Sc3In2GaN6 [C2/m] by DFT-PBE → average distance d_avg from In to the 6 nearest atoms 2.307 Å, average distance d_avg from Ga to the 6 nearest atoms 2.214 Å
Sc2InAl3Mg3O12 [Cm, no. 8] by DFT-r2SCAN → average distance d_avg from In to the 6 nearest atoms 2.191 Å, average distance d_avg from Sc to the 6 nearest atoms 2.139 Å
YInSc2N4 [Pmm2] by DFT (LDA) → average distance d_avg from In to the 6 nearest atoms 2.336 Å
Sc3InGa2N6 [C2/m, no. 12] by DFT-PBEsol → average distance d_avg from In to the 6 nearest atoms 2.265 Å, average distance d_avg from Ga to the 6 nearest atoms 2.178 Å
Sc2InAlN4 [Pmmm, no. 47] by DFT-PBE → average distance d_avg from In to the 6 nearest atoms 2.334 Å
CuInW2O8 [C2/c, no. 15] by DFT-PBEsol → average distance d_avg from In to the 6 nearest atoms 2.158 Å
ordered Sc0.75In0.25N [P2/c, no. 13] by DFT-r2SCAN → average distance d_avg from In to the 6 nearest atoms 2.326 Å
Sc2InN3 [C2/m, no. 12] by DFT-PBEsol → average distance d_avg from In to the 6 nearest atoms 2.284 Å